Formula	Space group	System	Method	Remark	Result
Hf2TiNi4Sb4	I-42m	electrons	r²SCAN + spin-orbit coupling	The undoped crystal's own electrons and holes change the coefficient by 10 μV/K or more up to 10¹⁸ per cm³ at 600 K and up to 10¹⁹ at 900 K, and the second set's often at heavier doping and lower temperature too. Those values hang on the gap, and on giving electrons and holes the same relaxation time. HSE06 gives these bands a gap of 0.73 eV	thermopower at 300 K for a doping level of 1e+18 cm⁻³ -583 μV K⁻¹; thermopower at 300 K for a doping level of 1e+19 cm⁻³ -386 μV K⁻¹; thermopower at 300 K for a doping level of 1e+20 cm⁻³ -202 μV K⁻¹; thermopower at 300 K for a doping level of 1e+21 cm⁻³ -76 μV K⁻¹
tilasite (CaMg(AsO4)F)	-	-	r²SCAN	-	phonon free energy at 50 K 71 meV per atom; phonon free energy at 100 K 69 meV per atom; phonon free energy at 200 K 61 meV per atom; phonon free energy at 298 K 45 meV per atom; phonon free energy at 600 K -39 meV per atom; phonon free energy at 1000 K -205 meV per atom
Mg3PN	P4/mbm	-	r²SCAN	-	maximum polar-mode LO frequency ω_LO 652 cm⁻¹
NaLi3(NH2)4	I-4	-	r²SCAN	-	averaged Na self-IFC 56 N/m; averaged Li self-IFC 75 N/m; averaged N self-IFC 521 N/m; averaged H self-IFC 250 N/m